First-principles data

When hexagonal BaGe$_3$ in P6$_3$/mmc, #194 is calculated with r2SCAN+rVV10, from the optical spectrum, the plasma frequency of the Drude term is 5.71 eV.
When monoclinic Sb$_5$Te$_4$ in C2/m, #12 (wavelength: 633, thickness: 10) is calculated with PBEsol, from the optical spectrum, the plasma frequency of the Drude term is 4.17 eV.
We ran r2SCAN, from the optical spectrum on tetragonal Co$_4$YB$_4$ in P4$_2$/nmc, #137 and found that its plasma frequency of the Drude term is 2.20 eV.
We ran r2SCAN, from the optical spectrum on DyS in Fm-3m and found that its plasma frequency of the Drude term is 7.14 eV.
When Na2Au in I4/mcm (wavelength: 633, thickness: 10) is calculated with PBEsol, from the optical spectrum, the plasma frequency of the Drude term is 5.86 eV.
When orthorhombic PtCaSb in Pnma, #62 is calculated with r2SCAN, from the optical spectrum, the plasma frequency of the Drude term is 3.89 eV.
When tetragonal Ni$_2$Ta in I4/mmm, #139 (wavelength: 633, thickness: 10) is calculated with PBE, from the optical spectrum, the plasma frequency of the Drude term is 4.12 eV.
We ran r2SCAN+rVV10, from the optical spectrum on rhombohedral Ga$_2$PtLi$_2$ in R$\bar{3}$m, #166 and found that its plasma frequency of the Drude term is 7.14 eV.
We ran r2SCAN+rVV10, from the optical spectrum on Ta3O7 in I-4m2 and found that its plasma frequency of the Drude term is 2.48 eV.
When tetragonal Bi$_2$Pt$_2$Li$_3$ in P$\bar{4}$m2, #115 is calculated with r2SCAN+rVV10, from the optical spectrum, the plasma frequency of the Drude term is 6.00 eV.
We ran r2SCAN, from the optical spectrum on CaPtSi3 in I4mm and found that its plasma frequency of the Drude term is 4.82 eV.
We ran r2SCAN+rVV10, from the optical spectrum on Ca6Tl5F2 in I4/mmm (wavelength: 633, thickness: 10) and found that its plasma frequency of the Drude term is 5.15 eV.
We ran r2SCAN, from the optical spectrum on monoclinic HfTe$_3$ in C2/m, #12 and found that its plasma frequency of the Drude term is 3.71 eV.
We ran PBEsol, from the optical spectrum on CaPt2Ge2 in P4/nmm (wavelength: 633, thickness: 10) and found that its plasma frequency of the Drude term is 4.77 eV.
We ran PBE, from the optical spectrum on Sr3PbN in Pm-3m (wavelength: 633, thickness: 10) and found that its plasma frequency of the Drude term is 2.36 eV.
When cubic AuK$_2$ in Fm$\bar{3}$m, #225 (wavelength: 633, thickness: 10) is calculated with PBE, from the optical spectrum, the plasma frequency of the Drude term is 2.36 eV.